DFT results

harmonic transition-state theory on RPBE//rev-vdW-DF2 gives HCOOH* decomposition into HCO* and OH* on the Mo(110) surface carrying 2.3 acac groups per nm² (1.75 nm² cell, acac: acetylacetonate) (remark: the layer rearranges into a higher form than its reference, and a lower one may exist; the layer rearranges into a lower form than its reference; the layer has a lower arrangement that the search missed) a common logarithm of the rate constant of the back reaction in s⁻¹ per site, at 300 °C and unit coverages of -5.7. harmonic transition-state theory on RPBE//rev-vdW-DF2 predicts that the reaction SiH2Cl2* → SiH2Cl* + Cl* on Si-terminated IrSi(011) (axes b < a < c) precovered with 7.6 Si per nm² (1.57 nm² cell) (remark: the surface itself rearranges) has a common logarithm of the rate constant of the back reaction in s⁻¹ per site, at 300 °C and unit coverages of -1.3. harmonic transition-state theory on rev-vdW-DF2 gives the dissociation of adsorbed Rh(chd) into adsorbed Rh(cyclo[CH2CHCHCHCHCH]) and adsorbed H on Rh(211) (chd: 1,3-cyclohexadiene) (remark: this method missed its lab check on barriers; an adsorbate's ring lies on the surface, and has nearly left its metal) a common logarithm of the rate constant of the back reaction in s⁻¹ per site, at 300 °C and unit coverages of 6.5. harmonic transition-state theory on rev-vdW-DF2 gives the reaction SiCl* + H* → HCl* + Si* on Si-terminated tetragonal MoSi2(112) precovered with 14.5 O per nm² (1.24 nm² cell) (remark: this method missed its lab check on clean surfaces' barriers; the surface itself rearranges; the layer rearranges into a higher form than its reference, and a lower one may exist; the layer has a lower arrangement that the search missed; the barrier may be too high, as the path starts above the reactants' lowest state; may include a further rebuilding of the surface) a common logarithm of the rate constant of the back reaction in s⁻¹ per site, at 300 °C and unit coverages of -4.9. harmonic transition-state theory on rev-vdW-DF2 gives the reaction SiH2I2* → SiH2I* + I* on Si-terminated NbSi2(10-12) precovered with 7.8 CH3O per nm² (1.53 nm² cell) (remark: this method missed its lab check on clean surfaces' barriers; the surface itself rearranges; the layer rearranges into a higher form than its reference, and a lower one may exist; an adsorbed state may be short-lived; the saddle has no imaginary mode on a rigid slab) a common logarithm of the rate constant of the back reaction in s⁻¹ per site, at 300 °C and unit coverages of -6.7. harmonic transition-state theory on rev-vdW-DF2 predicts that the surface reaction HfCl4* + SiI3* → HfCl3* + SiClI3* on the Si-terminated HfSi(210) surface (axes b < c < a) (remark: this method missed its lab check on barriers; an adsorbate has partly split; a pose with a barely broken bond is lower; close to its periodic image, so may depend on the cell's size; the barrier may be too low, as DFT didn't follow the whole path; a much lower path may exist) has a common logarithm of the rate constant of the back reaction in s⁻¹ per site, at 300 °C and unit coverages of 2.9. harmonic transition-state theory on RPBE//rev-vdW-DF2 predicts that the elementary step SiClN(C(CH3)(NCH(CH3)2))(CH(CH3)2)(ads) → SiN(C(CH3)(NCH(CH3)2))(CH(CH3)2)(ads) + Cl(ads) on NiSi(010) with Ni/Si termination, indexed with axes b < a < c (remark: the surface itself rearranges; may include a sideways shift of the top layer, which this method favours) has a common logarithm of the rate constant of the back reaction in s⁻¹ per site, at 300 °C and unit coverages of -4.9. harmonic transition-state theory on RPBE//rev-vdW-DF2 predicts that the reaction Al(CH3)3* → Al(CH3)2* + CH3* on Al/Sc-terminated Al3Sc(111) precovered with 8.6 CH3 per nm² (1.16 nm² cell) (remark: the barrier may be too high, as the path starts above the reactants' lowest state) has a common logarithm of the rate constant of the back reaction in s⁻¹ per site, at 300 °C and unit coverages of 5.3 and a log₁₀ of the reaction probability per gas-surface collision at 300 °C, without blocking by the layer of -33.1. harmonic transition-state theory on rev-vdW-DF2 predicts that the splitting of H2* into 2 H* on Al-terminated Al3Ta(110) with Ta precoverage of 15.8 per nm² (1.4 nm² cell) (remark: this method missed its lab check on clean surfaces' barriers) has a common logarithm of the rate constant of the back reaction in s⁻¹ per site, at 300 °C and unit coverages of -2.6 and a reactive sticking coefficient at 300 °C (log10) of 0.0. harmonic transition-state theory on RPBE//rev-vdW-DF2 gives the reaction Al(CH3CH(CH2)CH3)2(acac)* → Al(CH3CH(CH2)CH3)2* + acac* on Al/Ru-terminated RuAl(110) (acac: acetylacetonate) (remark: the barrier may be too low, as DFT didn't follow the whole path; DFT didn't follow the whole path) a common logarithm of the rate constant of the back reaction in s⁻¹ per site, at 300 °C and unit coverages of 5.7 and a reactive sticking coefficient at 300 °C (log10) of -20.8. harmonic transition-state theory on r²SCAN+rVV10//rev-vdW-DF2 gives the reaction Cu(dmap)2* → Cu(dmap)* + dmap* on Al-terminated θ-CuAl2(001) precovered with 10.9 O per nm² (1.83 nm² cell, dmap: 1-dimethylamino-2-propoxide) (remark: the same calculation in rev-vdW-DF2 missed its lab check on clean surfaces' barriers; the surface itself rearranges; the layer rearranges into a lower form than its reference; the layer has a lower arrangement that the search missed; the layer rearranges into a higher form than its reference, and a lower one may exist) a common logarithm of the rate constant of the back reaction in s⁻¹ per site, at 300 °C and unit coverages of -15.5. harmonic transition-state theory on rev-vdW-DF2 predicts that HCOOH* → COOH* + H* on Ru(10-15) precovered with 1.2 dmbd nm⁻² (1.69 nm² cell, dmbd: 2,3-dimethylbutadiene) (remark: this method missed its lab check on clean surfaces' barriers) has a common logarithm of the rate constant of the back reaction in s⁻¹ per site, at 300 °C and unit coverages of 2.4. harmonic transition-state theory on rev-vdW-DF2 gives the reaction SiH2I2* → SiH2I* + I* on Si-terminated ZrSi2(021) (axes c < a < b) (remark: this method missed its lab check on barriers; a pose with a barely broken bond is lower) a common logarithm of the rate constant of the back reaction in s⁻¹ per site, at 300 °C and unit coverages of -3.1. harmonic transition-state theory on RPBE//rev-vdW-DF2 predicts that the reaction CO2* → CO* + O* on Ru/Si-terminated CsCl-type RuSi(110) precovered with 6.2 CO per nm² (0.97 nm² cell) has a common logarithm of the rate constant of the back reaction in s⁻¹ per site, at 300 °C and unit coverages of 2.7. harmonic transition-state theory on r²SCAN+rVV10//rev-vdW-DF2 gives the reaction TiCpCl2* → TiCl2* + (Cp)* on Si/Ti-terminated Ti5Si3(0001) (remark: the same calculation in rev-vdW-DF2 missed its lab check on barriers; run without spin, with rev-vdW-DF2's change with spin added; the program warned about an electronic state) a common logarithm of the rate constant of the back reaction in s⁻¹ per site, at 300 °C and unit coverages of 9.0. harmonic transition-state theory on rev-vdW-DF2 gives CH3CHCH2(ads) → CH2CHCH2(ads) + H(ads) on Ir(211) at a CO precoverage of 7.3 nm⁻² (1.09 nm² cell) (remark: this method missed its lab check on clean surfaces' barriers; the layer rearranges into a higher form than its reference, and a lower one may exist; the layer rearranges into a lower form than its reference; the layer has a lower arrangement that the search missed; the barrier may be too high, as the path starts above the reactants' lowest state) a common logarithm of the rate constant of the back reaction in s⁻¹ per site, at 300 °C and unit coverages of 7.1. harmonic transition-state theory on r²SCAN+rVV10//rev-vdW-DF2 predicts that the reaction Co(iPr-amd)2* + H* → Co(iPr-amd)* + HiPr-amd* on Co(0001) (HiPr-amd: N,N'-diisopropylacetamidine, iPr-amd: N,N'-diisopropylacetamidinate) (remark: the same calculation in rev-vdW-DF2 missed its lab check on barriers; its magnetic state may differ from rev-vdW-DF2's; DFT didn't follow the whole path) has a common logarithm of the rate constant of the back reaction in s⁻¹ per site, at 300 °C and unit coverages of 7.2. harmonic transition-state theory on RPBE//rev-vdW-DF2 gives SiCl4* → SiCl3* + Cl* on δ-Ni2Si(100) (b < a < c), Ni-terminated, 13.4 Si nm⁻² precoverage (1.05 nm² cell) (remark: the surface itself rearranges; the saddle is mainly another motion than the bond's breaking) a common logarithm of the rate constant of the back reaction in s⁻¹ per site, at 300 °C and unit coverages of -6.3. harmonic transition-state theory on optB88-vdW//rev-vdW-DF2 gives SiHCl3(a) → SiHCl2(a) + Cl(a) on Si-terminated Mo3Si(110) predosed to a coverage of 5.9 I atoms/nm² (1.35 nm² cell) (remark: the same calculation in rev-vdW-DF2 missed its lab check on clean surfaces' barriers; an adsorbed state may be short-lived; the layer rearranges into a higher form than its reference, and a lower one may exist; only an estimate, as no saddle converged) a common logarithm of the rate constant of the back reaction in s⁻¹ per site, at 300 °C and unit coverages of 9.8. harmonic transition-state theory on RPBE//rev-vdW-DF2 predicts that the reaction CH3CCCCH2* → CH3CC* + CH2C* on Al/Rh-terminated RhAl(110) precovered with 4.9 AlCl per nm² (1.01 nm² cell) has a common logarithm of the rate constant of the back reaction in s⁻¹ per site, at 300 °C and unit coverages of 4.3. harmonic transition-state theory on rev-vdW-DF2 gives CHNH* → CH* + NH* on the (110) face of NiAl, Al/Ni-terminated, with 5.3 Al(CH3) nm⁻² preadsorbed (0.94 nm² cell) (remark: this method missed its lab check on clean surfaces' barriers; an adsorbed state may be short-lived) a common logarithm of the rate constant of the back reaction in s⁻¹ per site, at 300 °C and unit coverages of 1.6. harmonic transition-state theory on r²SCAN+rVV10//rev-vdW-DF2 predicts that the reaction Al(CH3)2(Cp)* → Al(CH3)2* + (Cp)* on Al-terminated Ni2Al3(10-11) (remark: the same calculation in rev-vdW-DF2 missed its lab check on barriers) has a common logarithm of the rate constant of the back reaction in s⁻¹ per site, at 300 °C and unit coverages of 7.5 and a reactive sticking coefficient at 300 °C (log10) of 0.0. harmonic transition-state theory on RPBE//rev-vdW-DF2 predicts that Mo(NH3)P(PF3)* dissociation to MoP(PF3)* + NH3* on β-Mo2N(001) (Mo/N termination) (remark: the program warned about an electronic state) has a common logarithm of the rate constant of the back reaction in s⁻¹ per site, at 300 °C and unit coverages of 9.1. harmonic transition-state theory on rev-vdW-DF2 predicts that the reaction Si3H8* → SiH3SiH2SiH2* + H* on Co/Si-terminated CoSi(100) precovered with 2.6 acac per nm² (1.56 nm² cell, acac: acetylacetonate) (remark: this method missed its lab check on clean surfaces' barriers) has a common logarithm of the rate constant of the back reaction in s⁻¹ per site, at 300 °C and unit coverages of 8.8 and a log₁₀ of the reaction probability per gas-surface collision at 300 °C, without blocking by the layer of 0.0.